Calculated properties

## pristine monoclinic HfO2(-111), surface O atom (bonded to 2 Hf, and to Mo of the adsorbate; 0.1 Å above the adsorbate-free surface's top heavy atom) beside intact adsorbed MoOCl4, coverage = 0.76/nm2
PBEsol ΔSCF on r²SCAN+rVV10 geometries results
remark: its lab check passed, but had no case like this
EB(O 1s) (adsorbate-free surface E_vac = 0, calibrated to one experimental line): 536.33 eV
O 1s BE shift from the substrate signal: 0.68 eV

## p(2×2)-O/Ir(111) (0.25 ML, fcc hollow), surface O atom (bonded to Ir, and to Nb of the adsorbate; 0.9 Å above the adsorbate-free surface's top heavy atom) beside reacted NbCl5 (split into Cl4Nb (on Ir and O) and Cl (on Ir)), coverage = 0.98/nm2
PBEsol ΔSCF on r²SCAN+rVV10 geometries results
remark: its lab check passed, but had no case like this; other products may be lower
O 1s core-level binding energy relative to EF (calibrated against one experimental peak): 530.11 eV

## hydroxylated monoclinic ZrO2(-111), with 4.5 bridging OH per nm², surface O atom (bonded to 2 Zr; accepting an H bond from N; 0.4 Å below the adsorbate-free surface's top heavy atom) beside reacted Ta(NMe2)5 (turned into C10H31N5Ta (with H from the slab, on O)), coverage 0.75 per nm²
PBEsol ΔSCF on r²SCAN+rVV10 geometries results
remark: its lab check passed, but had no case like this; other products may be lower
EB(O 1s) (adsorbate-free surface E_vac = 0, calibrated to one experimental line): 533.84 eV
O 1s BE shift from the substrate signal: -0.99 eV

## TiN(111)/orthorhombic Hf0.5Zr0.5O2/TiN(111) stack with 5.6 additional O atoms per nm², O atom (bonded to 2 Hf at 2.02 to 2.15 Å and 1 Zr at 2.03 Å; 3.1 Å from the defect's centre; 4.2 Å into the orthorhombic Hf0.5Zr0.5O2 from the electrode's outer plane that the polarization points away from) at Si on Zr's site (3.2 Å into the orthorhombic Hf0.5Zr0.5O2 from the electrode's outer plane that the polarization points away from) in a stack
LAK ΔSCF on r²SCAN geometries results
remark: atoms' shifts narrowly missed their lab check; one small model of the interface; the oxide has a head-to-head domain wall; the oxide's binding energies are probably too high
Fermi-level-referenced O 1s binding energy (calibrated with one measured line): 531.16 eV